DFT results

r²SCAN predicts that La2Rh3PdSn2 [P3m1] has a nearest neighbours (Rh–Sn) of 2.68 Å, a nearest neighbours (Pd–Sn) of 2.75 Å and a nearest neighbours (La–Rh) of 2.98 Å.